We ran r2SCAN on a (010)-oriented surface of orthorhombic Ba3 Cl2 Sn1 (Immm, orthorhombic) (9.9 Å slab) and found that its calculated band-gap energy is 0.00 eV.